{"compound": "SiO2 on Si(001)", "system": "Si dangling bond (backed by three Si, a model of the Pb1 centre) near the interface, 0.7 Å into the Si from interface 2", "method": "HISS", "remark": "one site in one model; the same calculation in HSE06 failed its lab check", "energy of the 0/-1 charge transition level above the valence-band maximum of silicon [eV]": 1.29}